crystal & case & method & remark & result \\
\hline
pristine Ru(0001) & ordered monolayer of the carboxylic acid C8H8O2 (R-COOH → RCOO* + ½ H2, R = benzyl), surface density 3.17 molecules per nm², 1 in each cell & rev-vdW-DF2 & - & mean number of bonds to the surface 2 per molecule; mean bond length from the molecule's O to the surface's Ru 2.09 Å \\
pristine Ag(111) & ordered monolayer of the alkyne C8H6 (R-C≡CH → RCC* + ½ H2, R = phenyl), surface density 4.63 molecules per nm², 2 in each cell & rev-vdW-DF2 & - & mean number of bonds to the surface 3 per molecule; mean bond length from the molecule's C to the surface's Ag 2.26 Å \\
pristine Rh(111) & ordered monolayer of the phosphonic acid C2H7O3P (R-PO(OH)2 → RPO3H* + ½ H2, R = ethyl), surface density 4.02 molecules per nm², 1 in each cell & rev-vdW-DF2 & - & mean number of bonds to the surface 2 per molecule; mean bond length from the molecule's O to the surface's Rh 2.12 Å \\
bare wurtzite ZnO(101̄0) & ordered monolayer of the phosphonic acid C6H2F5O3P (R-PO(OH)2 → RPO3H* + H*, R = pentafluorophenyl, H* on a surface anion), surface density 3.98 molecules per nm², 2 in each cell & rev-vdW-DF2 & protons moved, so the layer isn't quite the equation's product & mean number of bonds to the surface 2.5 per molecule; mean bond length from the molecule's O to the surface's Zn 2.11 Å \\
bare RuO2(110) & ordered monolayer of the sulfonic acid C6H6O3S (R-SO3H → RSO3* + H*, R = phenyl, H* on a surface anion), 5.1 molecules per nm², 2 per cell & rev-vdW-DF2 & r2SCAN+rVV10's magnetism here may be an artefact; not every molecule is bonded to the surface; without spin, though the layer may be magnetic & mean number of bonds to the surface 1 per molecule; mean bond length from the molecule's O to the surface's Ru 2.09 Å \\